First-principles data

Ba2CuN2 (space group I4/mmm), neutral Cu vacancy, 25-atom cell / r2SCAN / mean radial shift ⟨Δr⟩ of the defect's first neighbours (negative if inward): 0.471 Å / maximum displacement of a host atom from its unrelaxed position: 0.471 Å
LiTiSi$_{2}$O$_{6}$ pyroxene(001), 5.0 Å thick / r²SCAN+D3(BJ) / magnetic moment: 0.1 Bohr magnetons per atom